Calculated properties

When Ag2H6N2IBr [Pm] is calculated with r2SCAN+D3(BJ) (remark: doubtful: it includes the strain energy of another functional's geometry), the energy of mixing from AgH3NBr and AgH3NI in the P21/m structure is 3.811 meV/atom.
We ran DFT (r2SCAN) on tetragonal ordered Hf0.5Zr0.5O2 [P-4m2] (+1.5% shear strain between [001] and [110]) and found that its mean distance to the nearest neighbour is 2.062 Å, its shortest distance from Zr to its first shell of neighbours is 2.069 Å and its longest distance from Zr to its first shell of neighbours is 2.071 Å.
We ran DFT (r2SCAN) on tetragonal Al3 In1 La1 [I4mm] and found that its resistivity times mean free path, ρλ (along c) is 11.34 10⁻¹⁶ Ω m².
We ran hybrid DFT (HSE06) on tetragonal Ca1 Cs2 F2 H2 [I4/mmm] (at 2 GPa) and found that its calculated smallest direct gap is 4.578 eV.